DFT results

ordered Ba0.75Sr0.25PdTe (space group C2, no. 5) | MACE-MPA-0 (machine-learned potential) | Hill shear modulus: 20.42 GPa | polycrystalline Young's modulus (Hill): 53.40 GPa | frequency of the highest optical mode at Γ in the computed cell: 149.6 cm^-1 | BaPdTe–SrPdTe mixing energy (I41md endmembers as reference): 4.381 meV atom⁻¹ | isotropic Poisson ratio (VRH): 0.308 | longitudinal acoustic velocity (polycrystalline average): 3.331 km/s
SrI2 (space group Pbca, no. 61), (010) surface, 7.6 Å thick film | PBEsol+D3(BJ) | ionization potential: 6.30 eV
Ba2SH2 (space group P-3m1), (10-11) surface, 10.2 Å film | TPSS | ionization potential: 3.19 eV
BaZrO3 (space group R-3c, no. 167) | HSE06 hybrid DFT | a-axis length: 5.928 Å | lattice parameter c: 14.52 Å | mass per unit volume: 6.236 g/cm3 | average nearest-neighbour interatomic distance: 2.258 Å | shortest nearest-neighbor distance: 2.097 Å [experiment: BaZrO3 (cubic, Pm-3m): density 6.26 g/cm³ (theoretical density)]
PdSeI2 (space group P-1, no. 2), (010) surface, 6.3 Å thick film | DFT (PBEsol) (remark: doubtful) | WF: 5.48 eV
V2MoSi (space group Ama2, no. 40), (110) surface, 5.8 Å thick film | HSE06 hybrid DFT (remark: doubtful: it includes the strain energy of another functional's geometry) | surface formation energy: 3.00 J/m²
La6GaSn2 (space group P-62m, no. 189), (10-10) surface, 21.2 Å thick film | DFT (PBEsol) | DOS within ~0.2 eV of EF: 1.218 states/eV per atom
Sr3Ca4 (space group I4/mmm, no. 139), (101) surface, 9.0 Å thick film | DFT (PBEsol) | WF: 2.71 eV
Ti2NiPtAl10 (space group I4/mmm, no. 139) | HSE06 hybrid DFT | longitudinal acoustic velocity (polycrystalline average): 6.569 km/s | transverse acoustic velocity vT in polycrystalline form: 3.566 km/s | θD from elastic constants: 472.5 K
TaS2 (space group R-3m, no. 166), substitutional platinum impurity at the tantalum site (Pt(Ta)), sublattice concentration 1/8 | rVV10 | DOS within ~0.4 eV of EF: 0.504 states/eV per atom
Mn3Fe3Sn2 (space group Pm) | DFT (PBEsol) | atomic volume: 13.2 Å3/atom
Ge2Si5 (space group I-4m2, no. 119) | HSE06 hybrid DFT | calculated largest gap near EF: 0.985 eV | calculated energy gap between occupied and unoccupied states: 0.985 eV
ordered Ba2Zn0.25Hg0.75As0.5P1.5 (space group P1, no. 1) | DFT (PBEsol) (remark: doubtful: the gap is so narrow that the bands may be inverted) | harmonic mean of the directional hole effective masses: 0.236 mₑ
Ca2ScPt7P3 (space group I-4m2, no. 119) | r2SCAN+D3(BJ)-ATM | DOS within ~0.4 eV of EF: 0.303 states/eV per atom
Ni2Cu13 (space group P-1, no. 2) | MEAM (force field) | lowest zone-center optical phonon frequency (negative if imaginary): 109.6 cm^-1
ordered In0.75Ga0.25P0.25Sb0.75 (space group Cm, no. 8), (010) surface, 11.1 Å thick film | r2SCAN meta-GGA | surface formation energy: 0.48 J/m²